First-principles data

Formula, Case, Functional, Remark, "Trap energy ET − EV for the +1/0 transition, with respect to the a-InGa₃Zn₂O₈ valence band [eV]"
substitutional carbon (C_O) with additional hydrogen near the a-Al₂O₃/a-InGa₃Zn₂O₈ heterointerface, "d_int = 1.8 Å (in a-InGa₃Zn₂O₈, from interface #1)", HISS, one site in one model; a metastable level in HSE06; the glass itself may hold the carrier; includes a wider rearrangement of the stack; its depth differs with its charge; the same calculation in HSE06 missed its lab check, 3.28